CoS2 (No. 194) by r2SCAN => bulk modulus 109 GPa [measured: CoS2 (cattierite, Pa-3): bulk modulus = 118.3 GPa (single crystal, isothermal, linear P-V fit to 3.6 GPa, static compression)]
InVO4 (No. 14) by DD-RSH-CAM with spin-orbit coupling => calculated band gap 4.40 eV
BaInGaO4 (No. 82) by r2SCANh => net magnetic moment 0.00 μB per atom
LaMg3InAs4 (No. 111) by r2SCAN+rVV10 => net magnetic moment 0.00 μB per atom
LaTeSO6 (No. 12) by r2SCAN+rVV10 => net magnetic moment 0.00 μB per atom
Cu3SiTe (No. 13) by r2SCAN => density 6.60 g/cm³, energy above competing phases 43 meV/atom, cohesive energy 3.78 eV/atom, states at Fermi level 0.24 per eV per atom
LiCaCu3Os3O12 (No. 148) by r2SCAN+U => density 7.99 g/cm³, energy above competing phases 49 meV/atom, states at Fermi level 0.04 per eV per atom
Sb2SeS2 (Pnma) by HSE06+D3 => formation energy -0.29 eV per atom
Li9La2As5 (P63mc) by r2SCAN => volume 19.5 Å³ per atom
V9GaSn2 (No. 165), (0001) surface plane by r2SCAN => surface energy 2.15 J/m²
AlAsS3 (No. 12) by derived from diffusion Monte Carlo on cohesion (with LDA's fixed nodes) and from the RPA on formation and cohesion (on r2SCAN's orbitals) => shortfall of the RPA's cohesive energy 0.10 eV per atom
CaTa2Ni4 (No. 123) by r2SCAN => formation energy -0.24 eV per atom
Be3N2 (No. 167) by r2SCAN => formation energy -0.99 eV per atom [measured: Be3N2 (α, Ia-3): formation enthalpy = -588.3 kJ/mol (single crystal, 298.15 K, reaction calorimetry)]
Th2V3Tc (No. 166), double counting: fixed, kelvin: 600 by PBEsol+DMFT at 600 K with a fixed double counting, paramagnetic => paramagnet's gap by DMFT 0.0 eV, mass enhancement by DMFT 1.30, electronic heat capacity coefficient γ by DMFT, per formula unit 21.3 mJ/(mol K²), paramagnet's largest lasting local moment along one axis by DMFT 0.40 μB, largest instantaneous local moment along one axis by DMFT 1.98 μB
K4AgTeS2 (No. 5) by r2SCAN => volume 35.8 Å³ per atom
HfNbMn4 (No. 186) by r2SCAN => calculated band gap 0.00 eV
Bi6IrO12 (No. 2) by r2SCAN => bulk modulus 42 GPa
CoGa2VTe6 (P-3m1) by HSE06+D3 (remark: the magnetic order is undecided) => largest atomic moment 2.55 μB, magnetisation 0.13 T, lead of parallel spins over the best other order 81 meV per magnetic atom
Ca2Fe2TaN5 (No. 29) by r2SCAN => formation energy -0.87 eV per atom
Nb15Fe16Sb16 (I-43m) by r2SCAN (remark: the magnetic order is undecided) => net magnetic moment 0.00 μB per atom
Mn3Si4O12 (No. 2) by r2SCAN+U+rVV10 => net magnetic moment 0.00 μB per atom
Mg3NBr (R3m) by r2SCAN => net magnetic moment 0.00 μB per atom
CuZnNiO3 (No. 5) by r2SCAN+U => formation energy -1.19 eV per atom
Nb3C (I4/mmm) by r2SCAN => formation energy -0.25 eV per atom